{"compound": "Ga3Ge2NbO14Sr3", "space_group": "P321", "method": "r2SCAN, of the electrons alone, at long wavelengths", "index of refraction": 1.857, "birefringence δ": 0.079}
{"compound": "Ga4As2O9", "space_group": "Pbam", "method": "r2SCAN, of the electrons alone, at long wavelengths", "index of refraction": 1.936, "birefringence δ": 0.028}